First-principles data

[r²SCAN] orthorhombic Mn₂Cu in Fddd, #70: net magnetization = 0.00 Bohr magnetons per atom
[r²SCAN] monoclinic Sr₂Zn₂TiN₄ in P2₁, #4: net magnetization = 0.00 Bohr magnetons per atom
[r²SCAN] monoclinic Ca₂RuIn in C2/m, #12: net magnetization = 0.00 Bohr magnetons per atom
[r²SCAN] monoclinic Cu₅MoO₄ in P2₁/c, #14: net magnetization = 0.00 Bohr magnetons per atom
[r2SCAN+rVV10] monoclinic IrSbTe₄ in P2₁, #4: net magnetization = 0.00 Bohr magnetons per atom
[r2SCAN+U+rVV10] monoclinic AgVNO₅ in P2₁/c, #14: net magnetization = 0.00 Bohr magnetons per atom
[r²SCAN] trigonal Ba₂GaO₃ in P3̄1m, #162: net magnetization = 0.00 Bohr magnetons per atom
[r²SCAN] tetragonal Mo₉Si in I4₁/a, #88: net magnetization = 0.00 Bohr magnetons per atom
[r2SCAN+rVV10] monoclinic GaTiSbO₆ in P2₁/c, #14: net magnetization = 0.00 Bohr magnetons per atom
[r²SCAN] triclinic KP₃I₄ in P1̄, #2: net magnetization = 0.00 Bohr magnetons per atom
[r²SCAN] orthorhombic CdCr₃S₄ in Pmn2₁, #31: net magnetization = 0.00 Bohr magnetons per atom
[r²SCAN] orthorhombic MnFeSi₅ in Amm2, #38: net magnetization = 0.00 Bohr magnetons per atom
[r2SCAN+rVV10] monoclinic BCN in Cm, #8: net magnetization = 0.00 Bohr magnetons per atom
[r²SCAN] trigonal BaGa₂TiO₆ in P3̄1m, #162: net magnetization = 0.00 Bohr magnetons per atom
[r²SCAN] cubic ScRh₂ in Fd3̄m, #227: net magnetization = 0.00 Bohr magnetons per atom
[r2SCAN+rVV10] hexagonal ordered Ga₀.₅Al₀.₅Te₀.₅S₀.₅ in P6₃mc, #186: net magnetization = 0.00 Bohr magnetons per atom
[r²SCAN] monoclinic Y₂RuO₆ in P2/c, #13: net magnetization = 0.00 Bohr magnetons per atom
[r²SCAN] triclinic SrCuS₂O₆ in P1̄, #2 (remark: the magnetic order is undecided): net magnetization = 0.08 Bohr magnetons per atom
[r2SCAN+rVV10] orthorhombic AuSbS₃ in Pnma, #62: net magnetization = 0.00 Bohr magnetons per atom
[r²SCAN] Cu4IrO4 in Pmm2 (remark: the magnetic order is undecided): net magnetization = 0.01 Bohr magnetons per atom
[r²SCAN] rhombohedral Nb₂O₃ in R3̄, #148: net magnetization = 0.00 Bohr magnetons per atom
[r²SCAN] tetragonal AlNb₄O₁₀ in P4₂/mnm, #136 (remark: the magnetic order is undecided): net magnetization = 0.07 Bohr magnetons per atom
[r²SCAN] NbPtGe in Pnma: net magnetization = 0.00 Bohr magnetons per atom
[r²SCAN] orthorhombic CuAgGe in Pnma, #62: net magnetization = 0.00 Bohr magnetons per atom